At the PET-MAD-S 1.6 (machine-learned potential) level, cubic LiBaIrH₆ (lithium barium iridium hydride) (F-43m, #216) shows a V/N of 13 Å³/atom.